Relaxed structures from a DFT study of a Si vacancy near the interface of Si2N2O on Si(001)

They can include metastable forms and reference structures, such as a clean host or a free molecule. Learned potentials proposed many of the starting structures, and made any amorphous part.

A periodic cell (H8N50O25Si160, charge +1, net moment 1 μB), relaxed in r2SCAN:
243
Lattice="11.5491 0 0 0 11.5491 0 -0.0578 0.2343 28.0609" pbc="T T T"
O 7.361 7.556 0.11
N 11.334 0.273 0.176
N 3.689 3.197 0.277
Si 6.513 0.198 0.609
Si 5.396 3.229 0.662
Si 9.513 3.99 0.776
Si 1.396 0.312 0.881
Si 5.892 7.655 0.86
Si 1.392 7.759 0.909
Si 9.695 0.131 0.96
Si 10.509 7.833 0.995
Si 2.278 3.994 1.055
O 6.03 1.716 1.195
Si 1.913 9.808 2.038
Si 5.723 5.536 2.068
Si 9.681 5.917 2.121
Si 5.953 9.804 2.063
Si 9.538 2.096 2.225
Si 9.766 9.709 2.229
Si 2.01 5.945 2.318
Si 1.671 2.123 2.352
Si 7.684 5.838 3.429
Si 3.918 9.806 3.362
Si 7.783 9.639 3.525
Si 0.01 5.784 3.581
Si 3.946 5.917 3.592
Si 0.103 9.764 3.599
Si 3.591 2.045 3.688
Si 7.923 1.998 3.825
Si 11.374 2.074 3.751
Si 3.928 7.897 4.845
Si 3.853 0.075 4.883
Si 3.828 3.993 4.937
Si 7.676 4.008 4.934
Si 7.693 7.731 4.891
Si 0.027 7.779 4.897
Si 7.703 11.538 4.949
Si -0.007 0.092 4.996
Si 11.496 3.98 5.051
Si 1.977 7.798 6.231
Si 1.945 0.098 6.302
Si 5.758 0.089 6.282
Si 1.918 3.945 6.32
Si 5.75 3.96 6.29
Si 5.788 7.823 6.285
Si 9.631 7.763 6.265
Si 9.627 0.067 6.351
Si 9.576 3.956 6.365
Si 5.777 2.03 7.634
Si 1.942 5.881 7.633
Si 5.75 5.878 7.649
Si 1.931 9.703 7.638
Si 1.938 2.02 7.659
Si 9.598 2.012 7.681
Si 9.596 5.879 7.696
Si 5.774 9.734 7.665
Si 9.601 9.676 7.677
Si 0 2.017 9.009
Si 3.857 2.04 9.009
Si 7.674 2.023 9.03
Si 0.016 5.831 8.995
Si 3.833 5.84 9.022
Si 7.661 5.857 9.037
Si 0.009 9.699 9.009
Si 3.845 9.729 9.024
Si 7.677 9.735 9.047
Si 0.01 7.746 10.336
Si 3.836 7.772 10.34
Si -0.001 0.1 10.361
Si 3.848 0.138 10.372
Si 7.675 0.127 10.41
Si 0.005 3.921 10.402
Si 3.827 3.925 10.424
Si 7.674 3.922 10.421
Si 7.656 7.786 10.365
Si 9.62 7.745 11.646
Si 9.629 0.113 11.728
Si 1.924 0.173 11.728
Si 5.731 7.739 11.714
Si 1.927 7.772 11.7
Si 5.74 0.138 11.776
Si 1.904 3.913 11.82
Si 5.744 3.895 11.798
Si 9.623 3.908 11.769
Si 5.701 9.687 12.991
Si 9.631 9.668 12.955
Si 1.912 9.752 12.96
Si 5.757 5.828 13.121
Si 1.929 5.885 13.119
Si 9.582 5.872 13.064
Si 9.667 1.99 13.178
Si 1.895 2.007 13.263
Si 5.729 2.02 13.258
Si 7.672 9.545 14.208
Si 3.778 9.705 14.344
Si 0.006 9.832 14.284
Si 11.5 6 14.393
Si 7.742 1.944 14.528
Si 3.858 5.813 14.511
Si 7.686 5.782 14.476
Si -0.026 2.047 14.695
Si 3.794 1.992 14.709
Si 7.662 11.371 15.59
Si 3.779 7.811 15.727
Si 7.599 7.753 15.738
Si -0.02 8.003 15.671
Si 7.826 3.891 15.908
Si 0.003 4.196 15.851
Si 3.795 11.448 15.913
Si 11.44 11.499 15.942
Si 3.806 4.012 16.081
Si 9.557 8.222 16.912
Si 5.846 10.693 16.886
Si 1.853 7.871 17.086
Si 5.651 8.178 17.072
Si 5.891 3.678 17.219
Si 9.366 11.118 17.164
Si 9.741 4.419 17.326
Si 1.801 4.649 17.327
Si 1.822 11.106 17.262
O 9.286 1.016 17.982
N 1.687 6.307 18.028
N 1.897 9.448 17.987
N 9.103 9.591 18.055
N 6.072 2.197 18.251
H 10.093 3.348 18.283
O 5.319 7.277 18.447
O 1.501 3.506 18.486
Si 9.766 6.581 18.467
N 1.923 0.657 18.608
N 6.299 4.701 18.618
Si 6.148 0.497 18.71
N 8.257 7.152 19.101
Si 1.725 2.205 19.418
Si 5.494 5.978 19.432
Si 8.843 1.463 19.464
Si 6.633 3.268 19.492
Si 8.301 8.849 19.483
N 11.019 7.052 19.64
N 4.851 11.2 19.581
Si 3.314 0.339 19.705
Si 1.112 6.558 19.681
Si 1.658 9.453 19.695
N 7.497 0.475 19.852
N 8.235 3.02 19.943
H 7.913 6.674 19.929
O 6.814 9.372 19.939
N 3.369 2.045 19.967
N 4.094 5.133 19.989
O 0.086 9.654 20.063
N 2.112 7.906 20.341
O 10.114 1.169 20.426
N 2.531 10.625 20.613
Si 4.109 3.411 20.657
Si 10.841 8.395 20.732
Si 5.499 9.995 20.732
O 5.705 3.126 20.835
N 1.327 5.314 20.781
N 0.798 2.493 20.926
O 6.25 6.454 20.857
N 9.226 8.8 20.948
Si 2.987 5.47 21.237
N 4.735 8.58 21.459
Si 7.484 0.334 21.567
Si 10.834 2.075 21.566
Si 8.421 3.276 21.656
O 10.033 3.504 21.766
Si 1.322 3.905 21.783
Si 3.076 8.123 21.813
N 3.043 3.875 21.87
N 6.016 11.127 21.953
H 7.683 4.452 22.094
Si 5.907 7.424 22.148
O 11.499 8.14 22.2
Si 2.406 10.766 22.286
N 8.687 10.978 22.343
N 8.022 1.777 22.459
N 3.054 6.572 22.516
Si 8.678 9.293 22.492
N 7.211 8.392 22.797
O 1.054 11.42 22.829
O 3.596 11.694 22.778
N 2.553 9.241 22.986
Si 5.138 0.315 23.186
N 10.735 1.434 23.189
N 5.141 2.033 23.324
H 6.012 2.545 23.306
Si 9.125 0.737 23.383
N 0.766 4.273 23.432
N 5.362 6.38 23.533
H 6.905 8.61 23.746
Si 11.063 8.047 23.759
Si 0.787 1.093 23.859
N 2.161 2.14 23.914
N 9.738 9.15 23.926
O 7.818 5.81 24.039
Si 3.749 5.964 23.994
N 10.442 6.486 23.97
Si 3.834 2.602 24.226
N 3.461 4.307 24.432
Si 11.274 5.097 24.435
Si 2.154 9.34 24.64
Si 1.856 3.682 24.664
Si 6.415 6.015 24.792
N 0.856 8.169 24.845
N 5.504 11.363 24.763
Si 9.151 5.909 24.892
N 8.56 11.621 24.906
H 1.682 10.655 24.955
N 9.858 4.351 25.088
H 5.444 10.402 25.066
Si 9.25 10.093 25.282
O 0.56 0.753 25.432
N 3.204 6.774 25.423
O 6.44 7.356 25.729
O 3.423 9.305 25.73
O 6.21 4.721 25.76
N 4.115 2.026 25.878
N 0.69 5.488 25.868
Si 1.508 6.957 25.879
Si 5.458 0.994 25.988
N 6.881 2.031 26.089
O 8.143 9.293 26.169
Si 8.269 1.049 26.343
N 1.632 3.188 26.332
O 8.876 6.728 26.27
O 10.451 10.537 26.293
N 9.806 1.792 26.364
Si 10.992 0.53 26.544
Si 9.732 3.472 26.524
Si 7.717 7.816 26.616
Si 3.537 7.958 26.643
Si 6.742 3.609 26.867
Si 2.956 2.345 27.076
Si 0.833 4.381 27.263
N 1.977 7.672 27.388
O 5.474 11.699 27.395
N 8.336 3.932 27.472
H 10.063 8.167 27.638
O 4.69 8.019 27.749
O 2.413 0.951 27.761
N 10.8 4.032 27.752
N 8.131 0.399 28.003

A periodic cell (H8N50O25Si160), relaxed in r2SCAN:
243
Lattice="11.5491 0 0 0 11.5491 0 -0.0578 0.2343 28.0609" pbc="T T T"
O 7.321 7.575 0.134
N 11.353 0.293 0.164
O 6.033 2.806 0.2
N 3.523 3.398 0.29
Si 9.519 3.923 0.821
Si 9.715 0.16 0.949
Si 1.407 0.396 0.915
Si 5.842 7.498 0.9
Si 1.335 7.799 0.918
Si 10.458 7.828 1.002
Si 2.085 4.081 1.091
O 5.895 10.671 1.084
Si 4.92 3.329 1.331
Si 1.858 9.846 2.039
Si 9.63 5.901 2.121
Si 5.643 5.54 2.187
Si 9.694 9.713 2.202
Si 9.398 2.069 2.294
Si 5.812 9.459 2.269
Si 1.64 2.18 2.403
Si 1.93 6.017 2.358
Si 3.864 2.208 3.302
Si 7.336 2.001 3.407
Si 7.659 5.804 3.486
Si 3.801 9.782 3.451
Si 11.489 5.813 3.612
Si 7.749 9.665 3.579
Si 0.035 9.801 3.59
Si 11.303 2.081 3.693
Si 3.859 5.985 3.655
Si 3.909 0.234 4.722
Si 7.693 0.144 4.837
Si 7.676 3.858 4.838
Si 3.817 3.978 4.883
Si 7.675 7.728 4.905
Si 11.52 7.814 4.903
Si 3.848 7.921 4.942
Si 11.517 0.136 4.981
Si 11.453 3.968 5.037
Si 5.77 0.123 6.198
Si 1.984 0.175 6.186
Si 5.763 3.976 6.218
Si 9.567 0.09 6.286
Si 1.907 3.943 6.261
Si 9.515 3.957 6.317
Si 1.903 7.819 6.271
Si 5.768 7.84 6.3
Si 9.597 7.782 6.29
Si 1.925 2.038 7.626
Si 9.582 2.02 7.646
Si 5.759 2.05 7.582
Si 1.913 5.864 7.611
Si 5.741 5.868 7.622
Si 9.58 9.726 7.65
Si 1.931 9.784 7.582
Si 5.757 9.785 7.624
Si 9.578 5.862 7.67
Si -0.018 2.025 8.974
Si 7.655 2.035 8.992
Si 3.849 2.052 8.972
Si -0.006 5.829 8.978
Si 3.818 5.845 8.991
Si 7.649 5.865 9.017
Si 0.002 9.744 8.965
Si 3.833 9.755 8.989
Si 7.658 9.764 9.02
Si -0.011 0.12 10.345
Si 3.839 0.156 10.348
Si 0.013 7.77 10.286
Si 3.825 7.787 10.301
Si 7.646 7.804 10.333
Si 7.661 0.148 10.39
Si -0.006 3.92 10.384
Si 3.817 3.931 10.399
Si 7.663 3.926 10.398
Si 9.621 7.764 11.609
Si 9.618 0.125 11.71
Si 1.917 0.18 11.71
Si 1.92 7.783 11.67
Si 5.721 7.75 11.683
Si 5.73 0.146 11.758
Si 1.895 3.917 11.801
Si 5.734 3.901 11.777
Si 9.613 3.91 11.752
Si 9.627 9.676 12.938
Si 1.911 9.757 12.944
Si 9.583 5.886 13.035
Si 5.695 9.692 12.973
Si 5.752 5.837 13.096
Si 1.926 5.894 13.096
Si 1.893 2.012 13.25
Si 5.724 2.025 13.243
Si 9.66 1.996 13.169
Si 7.667 9.547 14.193
Si 3.777 9.703 14.334
Si 0.005 9.832 14.273
Si 11.499 6.004 14.376
Si 7.736 1.944 14.52
Si 3.857 5.817 14.493
Si 7.684 5.789 14.453
Si -0.027 2.045 14.683
Si 3.793 1.993 14.698
Si 7.658 11.367 15.584
Si 3.784 7.809 15.722
Si 7.599 7.754 15.728
Si -0.017 8.003 15.664
Si 0.011 4.197 15.835
Si 7.825 3.897 15.894
Si 3.796 11.446 15.905
Si 11.444 11.495 15.94
Si 3.817 4.014 16.068
Si 9.557 8.217 16.906
Si 5.845 10.688 16.885
Si 1.86 7.866 17.081
Si 5.655 8.17 17.076
Si 5.899 3.68 17.221
Si 9.365 11.109 17.155
Si 9.748 4.417 17.309
Si 1.814 4.641 17.311
Si 1.831 11.097 17.262
O 9.28 1.008 17.975
N 1.705 6.298 18.023
N 1.91 9.44 17.996
N 9.104 9.583 18.06
N 6.077 2.193 18.257
H 10.093 3.345 18.268
O 1.527 3.494 18.476
Si 9.775 6.572 18.458
O 5.336 7.275 18.466
N 1.943 0.641 18.619
N 6.311 4.695 18.63
Si 6.153 0.488 18.71
N 8.266 7.135 19.106
Si 1.752 2.197 19.409
Si 5.51 5.972 19.447
Si 8.851 1.456 19.458
Si 6.642 3.259 19.497
Si 8.314 8.833 19.487
N 11.039 7.04 19.63
N 4.875 11.189 19.613
Si 3.334 0.325 19.715
Si 1.133 6.547 19.673
Si 1.681 9.441 19.704
N 7.5 0.471 19.851
N 8.248 3.014 19.94
H 7.939 6.658 19.942
N 3.391 2.032 19.972
N 4.11 5.12 19.995
O 6.837 9.363 19.98
O 0.109 9.64 20.083
N 2.138 7.892 20.345
O 10.136 1.167 20.406
N 2.561 10.61 20.631
Si 4.125 3.401 20.663
Si 10.859 8.372 20.731
O 5.721 3.112 20.849
N 1.346 5.308 20.782
Si 5.518 9.982 20.767
N 0.826 2.488 20.916
O 6.25 6.431 20.892
N 9.243 8.763 20.949
Si 3.006 5.456 21.242
Si 10.863 2.068 21.545
N 4.761 8.564 21.501
Si 7.496 0.321 21.56
Si 8.448 3.265 21.65
O 10.06 3.494 21.753
Si 1.338 3.899 21.78
Si 3.096 8.102 21.822
N 3.058 3.862 21.876
N 6.039 11.115 21.999
H 7.715 4.44 22.104
Si 5.921 7.387 22.201
O -0.038 8.108 22.2
Si 2.437 10.738 22.305
N 8.716 10.952 22.292
N 8.057 1.759 22.441
N 3.082 6.553 22.523
Si 8.69 9.268 22.485
N 7.248 8.334 22.833
O 1.089 11.41 22.827
O 3.629 11.631 22.862
N 2.553 9.208 22.994
N 10.775 1.417 23.162
Si 5.168 0.286 23.251
Si 9.178 0.706 23.322
H 6.027 2.528 23.32
N 5.166 2.003 23.39
N 0.777 4.265 23.431
N 5.367 6.345 23.608
Si 11.054 8.025 23.754
H 6.996 8.498 23.808
Si 0.822 1.077 23.86
N 2.198 2.123 23.938
N 10.394 6.473 23.944
N 9.746 9.143 23.918
Si 3.743 5.951 24.019
O 7.75 5.656 24.168
Si 3.86 2.592 24.288
N 3.471 4.292 24.446
Si 11.264 5.098 24.418
Si 2.154 9.313 24.647
Si 1.862 3.666 24.663
N 0.838 8.162 24.843
N 8.602 11.602 24.83
Si 9.134 5.882 24.915
Si 6.366 5.955 24.925
N 5.52 11.356 24.862
H 1.699 10.634 24.952
N 9.871 4.34 25.081
H 5.342 10.412 25.179
Si 9.269 10.081 25.275
O 0.603 0.724 25.427
N 3.172 6.763 25.436
O 3.428 9.282 25.743
O 6.443 7.353 25.766
N 6.973 2.102 25.94
N 0.638 5.517 25.859
Si 1.477 6.963 25.895
Si 5.544 1.07 26.02
N 4.162 2.065 25.97
O 6.116 4.738 26.015
Si 8.354 1.099 26.177
O 8.143 9.294 26.165
N 9.873 1.813 26.283
N 1.618 3.222 26.329
O 8.88 6.74 26.275
O 10.463 10.545 26.276
Si 11.03 0.532 26.541
Si 9.75 3.484 26.525
Si 7.721 7.818 26.652
Si 3.511 7.934 26.671
Si 6.809 3.537 26.933
Si 2.957 2.455 27.138
Si 0.787 4.418 27.248
N 1.944 7.681 27.398
N 8.363 3.933 27.468
H 10.016 8.186 27.643
N 8.196 0.356 27.805
O 2.461 1.028 27.806
N 10.789 4.016 27.758
O 4.672 7.987 27.766
Si 6.528 11.73 28

A periodic cell (H8N50O25Si160), relaxed in r2SCAN:
243
Lattice="11.5491 0 0 0 11.5491 0 -0.0578 0.2343 28.0609" pbc="T T T"
O 7.356 7.562 0.102
N 11.423 0.234 0.185
N 3.786 3.256 0.356
Si 6.761 11.069 0.446
Si 9.573 3.954 0.824
Si 5.872 7.617 0.841
Si 1.479 0.333 0.929
Si 5.471 3.461 0.896
Si 1.382 7.739 0.913
Si 9.807 0.112 0.988
Si 10.504 7.821 1
Si 2.311 3.968 1.132
O 6.407 2.376 1.838
Si 1.916 9.793 2.034
Si 5.665 5.632 2.101
Si 9.663 5.916 2.13
Si 9.511 2.073 2.243
Si 5.941 9.62 2.157
Si 1.978 5.941 2.341
Si 9.786 9.693 2.252
Si 1.733 2.097 2.445
Si 7.392 2.131 3.217
Si 7.653 5.883 3.429
Si 3.863 9.829 3.412
Si 3.829 2.043 3.516
Si 11.526 5.791 3.602
Si 3.888 5.912 3.648
Si 7.801 9.68 3.562
Si 0.114 9.772 3.622
Si 11.358 2.08 3.7
Si 7.545 0.193 4.725
Si 7.567 3.937 4.775
Si 3.766 0.165 4.869
Si 3.741 3.915 4.912
Si 0.005 7.786 4.909
Si 7.674 7.759 4.9
Si 3.893 7.902 4.871
Si 11.489 0.124 4.985
Si 11.441 3.965 5.042
Si 5.702 0.107 6.209
Si 9.475 0.137 6.198
Si 5.691 3.974 6.219
Si 1.888 0.1 6.292
Si 9.456 3.941 6.252
Si 1.867 3.962 6.305
Si 1.94 7.81 6.255
Si 5.763 7.84 6.29
Si 9.6 7.782 6.266
Si 1.891 2.032 7.64
Si 5.735 2.045 7.58
Si 9.535 2.026 7.615
Si 1.89 5.878 7.631
Si 5.715 5.869 7.616
Si 9.535 5.851 7.633
Si 1.874 9.726 7.638
Si 5.739 9.774 7.63
Si 9.523 9.751 7.594
Si 7.628 2.033 8.988
Si 11.488 2.028 8.963
Si 3.823 2.051 8.973
Si 3.799 5.846 8.998
Si 11.498 5.837 8.964
Si 7.623 5.861 9.008
Si 3.808 9.748 8.996
Si 11.477 9.729 8.964
Si 7.636 9.755 9.017
Si 11.502 0.119 10.332
Si 3.818 0.154 10.348
Si 3.804 7.786 10.31
Si 7.622 7.798 10.332
Si 11.49 7.764 10.291
Si 7.641 0.144 10.384
Si 3.798 3.93 10.4
Si 7.641 3.926 10.394
Si 11.509 3.925 10.372
Si 9.578 7.756 11.632
Si 9.593 0.124 11.71
Si 1.887 0.183 11.698
Si 1.878 7.787 11.653
Si 5.699 7.75 11.688
Si 5.71 0.146 11.756
Si 1.867 3.92 11.79
Si 5.715 3.901 11.777
Si 9.588 3.914 11.751
Si 9.603 9.679 12.943
Si 1.884 9.759 12.933
Si 9.555 5.88 13.049
Si 5.678 9.695 12.975
Si 5.732 5.838 13.099
Si 1.898 5.898 13.086
Si 1.87 2.015 13.241
Si 5.707 2.026 13.242
Si 9.641 1.997 13.165
Si 7.648 9.557 14.201
Si 3.753 9.708 14.326
Si -0.014 9.836 14.272
Si 11.479 6.006 14.377
Si 7.719 1.949 14.518
Si 3.831 5.82 14.489
Si 7.659 5.79 14.462
Si 3.772 1.996 14.693
Si 11.504 2.05 14.68
Si 7.646 11.378 15.591
Si 3.765 7.815 15.717
Si 7.585 7.76 15.729
Si -0.03 8.008 15.664
Si -0.002 4.201 15.837
Si 7.812 3.899 15.895
Si 3.78 11.45 15.902
Si 11.432 11.5 15.937
Si 3.801 4.016 16.068
Si 9.546 8.224 16.906
Si 5.832 10.698 16.888
Si 1.846 7.872 17.085
Si 5.64 8.18 17.066
Si 5.891 3.679 17.22
Si 9.359 11.119 17.158
Si 9.735 4.425 17.31
Si 1.8 4.646 17.317
Si 1.818 11.105 17.265
O 9.29 1.013 17.988
N 1.692 6.303 18.027
N 1.897 9.448 17.998
N 9.098 9.593 18.057
N 6.081 2.197 18.259
H 10.079 3.353 18.268
O 5.322 7.278 18.449
O 1.507 3.502 18.481
Si 9.77 6.582 18.46
N 1.934 0.652 18.617
N 6.308 4.701 18.623
Si 6.157 0.495 18.719
N 8.265 7.151 19.109
Si 1.739 2.206 19.417
Si 5.503 5.98 19.433
Si 8.855 1.461 19.471
Si 6.645 3.268 19.495
Si 8.307 8.849 19.487
N 11.032 7.046 19.633
N 4.868 11.204 19.61
Si 3.327 0.339 19.712
Si 1.127 6.55 19.683
Si 1.676 9.45 19.709
N 7.508 0.473 19.863
N 8.247 3.018 19.948
H 7.929 6.672 19.941
N 3.383 2.046 19.969
N 4.107 5.13 19.991
O 6.826 9.372 19.969
O 0.107 9.647 20.094
N 2.132 7.9 20.346
O 10.131 1.174 20.431
N 2.555 10.625 20.631
Si 4.126 3.411 20.661
Si 10.852 8.379 20.733
O 5.72 3.122 20.842
N 1.347 5.31 20.791
Si 5.513 10 20.763
N 0.821 2.492 20.93
O 6.251 6.456 20.864
N 9.241 8.797 20.948
Si 3.007 5.467 21.244
N 4.751 8.585 21.497
Si 7.503 0.332 21.578
Si 10.857 2.079 21.57
Si 8.44 3.274 21.659
O 10.05 3.506 21.768
Si 1.351 3.896 21.797
Si 3.087 8.118 21.825
N 3.071 3.874 21.882
N 6.038 11.13 21.988
H 7.699 4.448 22.096
Si 5.925 7.412 22.171
O 11.497 8.087 22.199
Si 2.429 10.764 22.305
N 8.711 10.972 22.345
N 8.049 1.774 22.465
N 3.086 6.567 22.523
Si 8.697 9.284 22.495
N 7.244 8.364 22.814
O 1.094 11.462 22.828
O 3.631 11.641 22.862
N 2.521 9.227 22.987
Si 5.173 0.31 23.239
N 10.764 1.441 23.195
H 6.021 2.552 23.304
Si 9.162 0.734 23.377
N 5.162 2.026 23.368
N 0.796 4.246 23.437
N 5.395 6.352 23.554
Si 11.063 7.999 23.758
H 6.981 8.523 23.787
Si 0.828 1.12 23.876
N 9.761 9.132 23.923
N 2.2 2.159 23.963
Si 3.779 5.962 24.003
N 10.441 6.442 23.977
O 7.823 5.729 24.08
Si 3.863 2.608 24.284
Si 11.29 5.055 24.431
N 3.496 4.316 24.462
Si 2.107 9.315 24.64
Si 1.885 3.716 24.734
Si 6.425 5.962 24.837
N 0.851 8.106 24.844
N 5.564 11.374 24.825
Si 9.165 5.857 24.915
H 1.555 10.598 24.941
N 8.609 11.619 24.903
N 9.89 4.31 25.108
H 5.472 10.413 25.123
Si 9.294 10.082 25.28
O 0.593 0.772 25.444
N 3.233 6.795 25.415
O 6.475 7.336 25.726
O 3.372 9.333 25.732
N 0.78 5.402 25.826
N 4.187 2.046 25.94
O 6.222 4.699 25.85
Si 1.536 6.912 25.875
Si 5.52 1.018 26.043
N 6.939 2.026 26.18
O 8.172 9.276 26.156
Si 8.331 1.037 26.332
O 8.904 6.706 26.279
O 10.504 10.524 26.275
N 9.851 1.777 26.426
N 1.722 3.17 26.398
Si 11.051 0.512 26.57
Si 9.774 3.466 26.566
Si 7.748 7.796 26.618
Si 3.524 7.982 26.64
Si 6.774 3.606 26.996
Si 3.06 2.383 27.172
Si 0.899 4.353 27.315
N 1.979 7.64 27.386
N 8.389 3.934 27.508
O 5.541 11.695 27.469
H 10.045 8.197 27.648
O 4.706 8.087 27.709
O 2.527 0.968 27.828
N 10.851 4.048 27.765
N 8.252 11.74 27.933

A periodic cell (H8N50O25Si160, charge -1, net moment 1 μB), relaxed in r2SCAN:
243
Lattice="11.5491 0 0 0 11.5491 0 -0.0578 0.2343 28.0609" pbc="T T T"
O 5.986 3.458 0.12
O 7.354 7.47 0.111
N 11.265 0.26 0.188
N 3.48 3.036 0.335
Si 6.357 11.495 0.283
Si 9.5 3.966 0.753
Si 9.604 0.128 0.948
Si 1.323 0.3 0.91
Si 5.884 7.542 0.906
Si 1.359 7.747 0.915
Si 10.474 7.83 0.999
O 5.634 1.196 1.102
Si 2.164 3.961 1.084
Si 4.974 2.739 1.208
Si 5.902 9.699 1.922
Si 1.862 9.806 2.042
Si 9.63 5.917 2.115
Si 9.438 2.097 2.227
Si 5.675 5.58 2.187
Si 9.714 9.715 2.22
Si 1.993 5.953 2.33
Si 1.623 2.117 2.399
Si 3.907 9.874 3.302
Si 3.819 2.255 3.38
Si 7.64 5.923 3.468
Si 7.708 9.708 3.474
Si 11.522 5.81 3.573
Si 3.914 6.054 3.637
Si 0.051 9.79 3.597
Si 7.631 2.082 3.662
Si 11.295 2.088 3.709
Si 3.894 0.256 4.708
Si 7.684 0.092 4.878
Si 7.669 4.044 4.91
Si 3.797 4.063 4.89
Si 7.679 7.817 4.886
Si 11.536 7.81 4.895
Si 3.869 8.018 4.862
Si 11.507 0.133 4.98
Si 11.456 3.992 5.03
Si 5.739 0.146 6.206
Si 1.98 0.187 6.184
Si 5.727 4.022 6.244
Si 1.935 7.878 6.235
Si 9.577 0.099 6.309
Si 1.902 3.989 6.271
Si 9.537 4.005 6.343
Si 9.602 7.832 6.273
Si 5.76 7.886 6.268
Si 9.577 2.049 7.647
Si 1.926 2.065 7.613
Si 5.757 2.08 7.583
Si 1.92 5.922 7.597
Si 5.729 5.925 7.622
Si 1.92 9.81 7.588
Si 5.752 9.806 7.627
Si 9.579 5.922 7.676
Si 9.591 9.742 7.674
Si -0.015 2.052 8.969
Si 3.844 2.077 8.971
Si 7.652 2.06 8.995
Si 0.002 5.883 8.973
Si 3.812 5.881 8.994
Si 7.643 5.899 9.015
Si 0.007 9.774 8.986
Si 3.827 9.781 8.991
Si 7.654 9.783 9.024
Si 3.836 0.18 10.349
Si 0.012 7.802 10.304
Si 3.819 7.816 10.31
Si 7.641 7.828 10.343
Si -0.01 0.153 10.352
Si 7.66 0.17 10.391
Si -0.005 3.957 10.37
Si 3.814 3.959 10.395
Si 7.66 3.956 10.394
Si 9.616 7.786 11.618
Si 9.617 0.148 11.712
Si 1.917 0.206 11.716
Si 9.614 3.935 11.745
Si 1.919 7.808 11.684
Si 5.716 7.772 11.691
Si 5.727 0.167 11.759
Si 1.892 3.941 11.797
Si 5.731 3.922 11.776
Si 9.625 9.699 12.943
Si 9.581 5.903 13.039
Si 5.692 9.713 12.979
Si 1.908 9.783 12.952
Si 1.924 5.912 13.101
Si 5.747 5.855 13.099
Si 5.721 2.045 13.244
Si 9.659 2.019 13.167
Si 1.891 2.035 13.252
Si 7.665 9.568 14.198
Si 3.774 9.721 14.34
Si 0.002 9.85 14.28
Si 11.496 6.017 14.381
Si 7.735 1.962 14.519
Si 3.854 5.826 14.499
Si 7.68 5.802 14.454
Si 3.79 2.007 14.703
Si -0.03 2.061 14.686
Si 7.655 11.386 15.591
Si 3.779 7.821 15.722
Si 7.599 7.768 15.727
Si -0.018 8.017 15.668
Si 0.007 4.21 15.841
Si 7.821 3.91 15.895
Si 3.794 11.459 15.915
Si 11.442 11.509 15.947
Si 3.815 4.023 16.077
Si 9.557 8.228 16.909
Si 5.844 10.698 16.893
Si 1.857 7.87 17.088
Si 5.652 8.176 17.071
Si 5.9 3.675 17.226
Si 9.362 11.122 17.162
Si 9.742 4.429 17.312
Si 1.809 4.644 17.322
Si 1.828 11.1 17.271
O 9.275 1.012 17.991
N 1.696 6.303 18.028
N 1.912 9.442 18.001
N 9.1 9.595 18.058
N 6.081 2.19 18.259
H 10.08 3.354 18.268
O 5.327 7.263 18.445
O 1.519 3.487 18.474
Si 9.775 6.583 18.462
N 1.933 0.638 18.627
N 6.316 4.692 18.628
Si 6.151 0.487 18.727
N 8.265 7.15 19.098
Si 1.742 2.194 19.418
Si 5.504 5.967 19.437
Si 8.846 1.448 19.48
Si 6.646 3.257 19.502
Si 8.308 8.845 19.49
N 11.031 7.043 19.64
N 4.865 11.188 19.614
Si 3.325 0.322 19.728
Si 1.125 6.546 19.684
Si 1.677 9.44 19.712
N 7.495 0.465 19.871
H 7.922 6.669 19.925
N 3.386 2.03 19.971
N 8.247 3.007 19.954
N 4.109 5.115 19.993
O 6.824 9.361 19.965
O 0.102 9.642 20.067
O 10.128 1.151 20.424
N 2.127 7.889 20.352
N 2.55 10.608 20.639
Si 4.127 3.392 20.672
Si 10.854 8.384 20.737
O 5.721 3.109 20.846
N 1.339 5.295 20.775
Si 5.51 9.979 20.77
N 0.812 2.475 20.919
O 6.261 6.438 20.859
N 9.238 8.783 20.948
Si 2.999 5.446 21.239
N 4.747 8.553 21.477
Si 7.487 0.316 21.588
Si 10.852 2.051 21.57
Si 8.436 3.254 21.671
O 10.05 3.479 21.768
Si 1.337 3.883 21.782
Si 3.089 8.088 21.835
N 3.053 3.854 21.871
N 6.03 11.1 22.002
H 7.704 4.433 22.104
Si 5.917 7.39 22.167
O -0.037 8.136 22.202
Si 2.431 10.73 22.319
N 8.706 10.955 22.328
N 8.042 1.755 22.468
N 3.067 6.534 22.527
Si 8.688 9.27 22.497
N 7.23 8.351 22.806
O 1.071 11.382 22.837
O 3.627 11.63 22.846
N 2.566 9.2 23.005
N 10.757 1.401 23.183
Si 5.165 0.263 23.274
Si 9.147 0.703 23.383
N 5.153 1.981 23.378
N 0.791 4.239 23.421
H 6.036 2.463 23.484
N 5.373 6.329 23.536
Si 11.072 8.03 23.765
H 6.981 8.492 23.786
Si 0.8 1.048 23.878
N 2.182 2.085 23.932
N 10.458 6.463 23.942
N 9.738 9.124 23.928
O 7.831 5.767 24.031
Si 3.76 5.907 24.013
Si 3.857 2.518 24.323
Si 11.298 5.076 24.416
N 3.482 4.241 24.456
Si 1.867 3.63 24.66
Si 2.178 9.306 24.667
Si 6.43 5.957 24.797
Si 9.172 5.875 24.876
N 0.858 8.156 24.852
N 5.534 11.3 24.857
N 8.559 11.588 24.884
N 9.888 4.318 25.045
H 1.738 10.637 24.963
H 5.598 10.324 25.103
Si 9.236 10.061 25.291
O 0.543 0.691 25.435
N 3.199 6.736 25.419
O 6.215 4.661 25.744
O 6.459 7.306 25.715
N 0.694 5.469 25.847
O 3.44 9.252 25.757
Si 1.505 6.935 25.884
N 4.101 1.902 25.965
N 6.873 2.024 26.075
Si 5.491 0.89 26.157
O 8.903 6.71 26.244
O 8.119 9.249 26.156
Si 8.26 1.035 26.313
N 9.802 1.765 26.325
N 1.59 3.143 26.31
O 10.438 10.499 26.292
Si 9.762 3.449 26.493
Si 10.972 0.496 26.558
Si 7.721 7.764 26.63
Si 3.541 7.894 26.669
Si 6.807 3.586 26.861
Si 2.87 2.257 27.102
Si 0.823 4.364 27.249
N 8.383 3.944 27.393
N 1.967 7.64 27.391
H 10.027 8.185 27.641
O 2.312 0.838 27.727
N 10.802 4.009 27.732
O 4.703 7.918 27.749
N 8.075 0.328 27.919
